{"compound": "Mo((CH3)3CNH2)N adsorbed on Mo/N-terminated β-Mo2N(001)", "method": "rev-vdW-DF2", "remark": "this method missed its lab check", "formation energy taking Mo(s), CH₄(g), NH₃(g) and H₂(g) as the reference states [eV]": 2.07}
{"compound": "dmap adsorbed on Al-terminated θ-CuAl2(001) precovered with 10.9 O per nm²", "system": "1.46 nm² cell, dmap: 1-dimethylamino-2-propoxide", "method": "RPBE//rev-vdW-DF2", "remark": "the same calculation in rev-vdW-DF2 missed its lab check on clean surfaces; the surface itself rearranges; the layer rearranges into a lower form than its reference; the layer has a lower arrangement that the search missed; may include a further rebuilding of the surface", "reaction energy of formation from gaseous CH₄, H₂O, NH₃ and H₂ [eV]": 3.96, "weakening of adsorption relative to the clean surface (positive if weaker) [eV]": -0.53}
{"compound": "CH₃NC(CH₃)NCH/RhAl(110) with mixed Al/Rh termination", "method": "optB88-vdW//rev-vdW-DF2", "remark": "the same calculation in rev-vdW-DF2 missed its lab check", "formation energy w.r.t. CH₄(g) + NH₃(g) + H₂(g) [eV]": 4.09}
{"compound": "defect of charge +2 consisting of holes self-trapped as a peroxide in amorphous InGaZnO₄ obtained by cooling at 3 kelvin per picosecond", "system": "on atoms within a few Å of an O site at the top of the valence band, originally bonded to Ga at 1.84 Å, Ga at 1.90 Å, Zn at 1.97 Å, In at 2.22 Å, Fermi level at the conduction band minimum, against the perfect film", "method": "DFT-r2SCAN", "remark": "a learned potential made the glass; not checked against measurements, and a related check on crystals missed; one site in one model; the holes would rather be in the valence band", "defect formation energy, q = +2 [eV]": 3.13}
{"compound": "CH₃O on Mo(110) with 7.1 preadsorbed F atoms per nm²", "system": "1.12 nm² cell", "method": "optB88-vdW//rev-vdW-DF2", "remark": "the same calculation in rev-vdW-DF2 missed its lab check on clean surfaces", "formation energy w.r.t. CH₄(g) + H₂O(g) + H₂(g) [eV]": -0.50, "weakening of adsorption relative to the clean surface (positive if weaker) [eV]": 0.13}
{"compound": "atomic C adsorbed on Ru(0001) precovered with 3.9 O per nm²", "system": "1.02 nm² cell", "method": "optB88-vdW//rev-vdW-DF2", "remark": "the same calculation in rev-vdW-DF2 missed its lab check on clean surfaces", "E_f (vs. CH₄(g), H₂(g)) [eV]": 1.91, "weakening of adsorption relative to the clean surface (positive if weaker) [eV]": 0.76}
{"compound": "interstitial O in amorphous In-Ga oxide (In:Ga = 1:2)", "system": "at a site where it rests at charge 0 as a peroxide ion, with O bonded to Ga at 1.90 Å, Ga at 2.05 Å, and O bonded to Ga at 1.97 Å, Ga at 2.01 Å, Fermi level at the conduction band minimum, against ½O2", "method": "DD-PBE0", "remark": "a learned potential made the glass; not checked against measurements, and a related check on crystals missed; one site in one model; includes a lasting rearrangement of the glass", "defect formation energy, q = 0 [eV]": 1.30}
{"compound": "F_O in amorphous In-Ga-Zn-O (In:Ga:Zn = 2:1:2)", "system": "at an O site originally bonded to Ga at 1.90 Å, In at 2.04 Å, In at 2.11 Å, Fermi level at the conduction band minimum, against ½F2 and ½O2", "method": "HISS", "remark": "a learned potential made the glass; not checked against measurements; one site in one model", "defect formation energy, q = +1 [eV]": -0.90, "defect formation energy, q = -1 [eV]": 0.03}
{"compound": "interstitial N₂ molecule in a-GaZnO with Ga:Zn = 1:2", "system": "at a site beside a void where it rests at charge 0 as an N2 molecule, with N bonded to no metal, and N bonded to no metal, Fermi level at the conduction band minimum, against N2 gas", "method": "DD-PBE0", "remark": "a learned potential made the glass; not checked against measurements; without dispersion; one site in one model", "defect formation energy, q = 0 [eV]": 0.20}
{"compound": "SiH₂N(CH₃)₂ on Si-terminated TaSi₂(101̄2)", "method": "RPBE//rev-vdW-DF2", "remark": "the same calculation in rev-vdW-DF2 missed its lab check", "reaction energy of formation from gaseous CH₄, NH₃, SiH₄ and H₂ [eV]": 1.39}
{"compound": "Sc(C2H5)Cp2 adsorbed on Al/Sc-terminated Al3Sc(111)", "method": "RPBE//rev-vdW-DF2", "remark": "the same calculation in rev-vdW-DF2 missed its lab check; some starts fell apart, so it may be short-lived", "formation energy relative to Sc(s), CH₄(g) and H₂(g) [eV]": 12.90}
{"compound": "cyclo[CH(O)CHCHCHCH] adsorbed on Ir(111)", "method": "RPBE//rev-vdW-DF2", "remark": "the same calculation in rev-vdW-DF2 missed its lab check", "formation energy w.r.t. H₂O(g) + CH₄(g) + H₂(g) [eV]": 6.85}
{"compound": "O-site N in amorphous In-Zn mixed oxide ([In]:[Zn] = 2:1)", "system": "at an O site originally bonded to In at 2.13 Å, In at 2.17 Å, In at 2.18 Å, In at 2.24 Å, Fermi level at the conduction band minimum, against ½N2 and ½O2", "method": "DFT-r2SCAN", "remark": "a learned potential made the glass; not checked against measurements, and a related check on crystals missed; one site in one model", "defect formation energy, q = +1 [eV]": 4.69}
{"compound": "atomic O adsorbed on Rh(111) precovered with 3.0 CH2CHCH2 per nm²", "system": "1.01 nm² cell", "method": "r²SCAN+rVV10//rev-vdW-DF2", "remark": "the same calculation in rev-vdW-DF2 missed its lab check on clean surfaces; the slab's lower magnetic state isn't used", "E_f (vs. H₂O(g), H₂(g)) [eV]": 0.17, "weakening of adsorption relative to the clean surface (positive if weaker) [eV]": 0.00}
{"compound": "a-In-Ga-Zn-O (In:Ga:Zn = 1:3:6) containing an O_i defect", "system": "at a site where it rests at charge 0 as a peroxide ion, with O bonded to Ga at 1.92 Å, Zn at 2.13 Å, Zn at 2.19 Å, and O bonded to Zn at 2.08 Å, Ga at 2.08 Å, Fermi level at the conduction band minimum, against ½O2", "method": "HSE06 (relaxed in HSE06)", "remark": "a learned potential made the glass; not checked against measurements, and a related check on crystals missed; one site in one model", "defect formation energy, q = 0 [eV]": 1.00}
{"compound": "NiCp adsorbed on Al/Ni-terminated NiAl(110) precovered with 12.8 Al per nm²", "system": "0.94 nm² cell", "method": "r²SCAN+rVV10//rev-vdW-DF2", "remark": "the same calculation in rev-vdW-DF2 missed its lab check on clean surfaces", "formation energy relative to Ni(s), CH₄(g) and H₂(g) [eV]": 4.79, "weakening of adsorption relative to the clean surface (positive if weaker) [eV]": -0.83}
{"compound": "CH3C(CH)O adsorbed on Si-terminated CoSi2(111)", "method": "rev-vdW-DF2", "remark": "this method missed its lab check", "formation energy w.r.t. CH₄(g) + H₂O(g) + H₂(g) [eV]": 2.21}
{"compound": "Al(Me-amd)(C₂H₅) on CoAl(110) terminated by both Al and Co", "system": "Me-amd: N,N'-dimethylacetamidinate", "method": "optB88-vdW//rev-vdW-DF2", "remark": "the same calculation in rev-vdW-DF2 missed its lab check", "formation energy taking Al(s), CH₄(g), NH₃(g) and H₂(g) as the reference states [eV]": 2.52}
{"compound": "interstitial N₂ in an amorphous In–Ga–Zn oxide with atomic ratio In:Ga:Zn = 4:1:1", "system": "at a site beside a void where it rests at charge 0 as an N2 molecule, with N bonded to no metal, and N bonded to no metal, Fermi level at the conduction band minimum, against N2 gas", "method": "DFT-HSE06", "remark": "a learned potential made the glass; not checked against measurements; without dispersion; one site in one model", "defect formation energy, q = 0 [eV]": 1.85}
{"compound": "c-CCCH₂CHCHCHCHCH/Cu(111)", "method": "rev-vdW-DF2", "remark": "this method missed its lab check", "E_f (vs. CH₄(g), H₂(g)) [eV]": 10.19}
{"compound": "one added water molecule (whole or as two hydroxyls) in amorphous In-Zn oxide (In:Zn = 1:5)", "system": "at a site beside a void where it rests at charge 0 as two hydroxyls, with O bonded to Zn at 1.97 Å, Zn at 2.07 Å, Zn at 2.10 Å, and O bonded to Zn at 1.94 Å, Zn at 2.01 Å, In at 2.21 Å, Fermi level at the conduction band minimum, against water vapour", "method": "HISS", "remark": "a learned potential made the glass; not checked against measurements, and a related check on crystals missed; without dispersion; one site in one model", "defect formation energy, q = 0 [eV]": -1.56}
{"compound": "cyclo[CCCCHCH]* on Al/Ir-terminated IrAl(110)", "method": "RPBE//rev-vdW-DF2", "remark": "the same calculation in rev-vdW-DF2 missed its lab check", "E_f (vs. CH₄(g), H₂(g)) [eV]": 9.41}
{"compound": "CH3C(CH)CH3 adsorbed on Ni(111)", "method": "rev-vdW-DF2", "remark": "this method missed its lab check", "E_f (vs. CH₄(g), H₂(g)) [eV]": 2.70}
{"compound": "CH₃C(CH₂)CH₂ on Al-terminated RuAl(100)", "method": "RPBE//rev-vdW-DF2", "remark": "the same calculation in rev-vdW-DF2 missed its lab check", "E_f (vs. CH₄(g), H₂(g)) [eV]": 3.57}